{"formula": "ordered GaP0.4As0.6", "sg": "R3m", "case": "substitutional C on the P site (C_P) (site 2 of 2), 1/8 substitution", "xc": "PBEsol", "substitution energy E_sub [eV]": 2.84}
{"formula": "Sr2ZrTiO6", "sg": "I4/m", "case": "La substituting for Sr, 1 in 6", "xc": "TPSS", "remark": "doubtful: it includes the strain energy of another functional's geometry", "substitution energy E_sub [eV]": -0.40}
{"formula": "rock-salt LaP", "sg": "Fm-3m", "case": "Ca substituting for La, 1 in 16", "xc": "PET-MAD-S 1.6 (machine-learned potential)", "substitution energy E_sub [eV]": 1.33}
{"formula": "A15 Nb3In", "case": "substitutional Sn on the In site (Sn_In), 1/8 substitution", "xc": "PET-OMAD-S (machine-learned potential)", "substitution energy E_sub [eV]": -0.83}
{"formula": "titanium antimonide Ti4Sb3", "sg": "I-43d", "case": "substitutional Sn on the Sb site (Sn_Sb), 1/12 substitution", "xc": "PBEsol", "substitution energy E_sub [eV]": 0.34}
{"formula": "Si3CGe2", "sg": "I-4m2", "case": "substitutional P on the C site (P_C), 1/5 substitution", "xc": "PBE+D3(BJ)", "substitution energy E_sub [eV]": -2.14}
{"formula": "KScO2", "sg": "R-3m", "case": "Rb substituting for K, 1 in 7", "xc": "PBE", "remark": "doubtful: it includes the strain energy of another functional's geometry", "substitution energy E_sub [eV]": 0.47}
{"formula": "TiMoS4", "sg": "P-6m2", "case": "Se substituting for S (next to 3 Ti), 1 in 16", "xc": "PET-MAD-S 1.6 (machine-learned potential)", "remark": "doubtful: it includes the strain energy of another functional's geometry", "substitution energy E_sub [eV]": 0.39}
{"formula": "ordered Zr0.5Ti0.5SeTe", "sg": "Pm", "case": "substitutional As on the Se site (As_Se) (next to 2 Ti and 1 Zr), 1/8 substitution", "xc": "PBE+D3(BJ)", "substitution energy E_sub [eV]": 1.33}
{"formula": "Sr-Al compound SrAl4", "sg": "I4/mmm", "case": "substitutional Y on the Sr site (Y_Sr), 1/5 substitution", "xc": "WC", "remark": "doubtful: it includes the strain energy of another functional's geometry", "substitution energy E_sub [eV]": 0.22}
{"formula": "ordered Si0.5Ge0.375Sn0.125", "sg": "P3m1", "case": "substitutional Pb on the Sn site (Pb_Sn), 1/4 substitution", "xc": "WC", "remark": "doubtful: it includes the strain energy of another functional's geometry", "substitution energy E_sub [eV]": 0.78}
{"formula": "c-boron nitride", "case": "substitutional C on the N site (C_N), 1/27 substitution", "xc": "SevenNet-l3i5 (machine-learned potential)", "substitution energy E_sub [eV]": 3.16}